Simulation summary

Task: estimate the r2SCAN result for NbMo8 [I4/mmm].
Answer: lattice constant a 9.501 Å, lattice constant c 3.164 Å, density 10.01 g/cm³, mean distance to the nearest neighbour 2.716 Å and shortest distance between two atoms 2.691 Å

Task: estimate the LDA result for orthorhombic Nb₂IrPdSi₂ [Pmc2₁, orthorhombic].
Answer: density of states within about 0.4 eV of the Fermi level 0.509 states/eV per atom

Q: What does PBEsol give for the (001) surface of HfIn2 [I41/amd] (13.4 Å film)?
A: The work function is 3.97 eV.

Task: estimate the MACE-MPA-0 (machine-learned potential) result for cubic UNiPt₄ [F4̄3m, cubic].
Answer: formation energy -0.43 eV/atom

Task: estimate the OFR2 result for neutral interstitial carbon (Cᵢ) in tetragonal Hf₂SnSb₃ [P4̄m2, tetragonal] (24-atom cell).
Answer: density of states within about 0.4 eV of the Fermi level 0.310 states/eV per atom

Q: What does HSE06 give for carbon incorporated on the nitrogen sublattice (CN) (site 1 of 6) in trigonal Sc₄InAlN₆ [P3m1, trigonal] (1 in 24) (remark: doubtful: it includes the strain energy of another functional's geometry)?
A: The substitution energy is 4.51 eV.

Q: What does WC give for monoclinic BaSrCa₄O₆ [C2/m, monoclinic] (remark: doubtful: it includes the strain energy of another functional's geometry)?
A: The energy of mixing from SrCa2O3 and BaCa2O3 in the P-3m1 structure is 8.140 meV/atom.

Q: What does MS2 give for B2 CoGa?
A: The density of states within about 0.4 eV of the Fermi level is 0.573 states/eV per atom.

Q: What does r2SCAN-L give for Y substituting for La in LaIr2Al3 [P6/mmm] (1 in 6) (remark: doubtful: it includes the strain energy of another functional's geometry)?
A: The substitution energy is -0.24 eV.

Q: What does r2SCAN give for magnesium incorporated on the titanium sublattice (MgTi) in orthorhombic CaTi₂O₄ [Cmcm, orthorhombic] (1 in 12)?
A: The lattice constant a is 3.066 Å, the lattice constant b is 9.714 Å, the lattice constant c is 10.02 Å, the mean distance from the doped site to its 6 nearest neighbours is 2.074 Å and the change in volume per atom is -0.214 %.

Task: estimate the r2SCAN+SOC result for tetragonal BaY₄In₅ [P4/mmm, tetragonal].
Answer: formation energy -0.61 eV/atom

Q: What does r2SCAN give for the (010) surface of BaPt2GeBi [P21/m] (7.0 Å film)?
A: The computed band gap is 0.00 eV.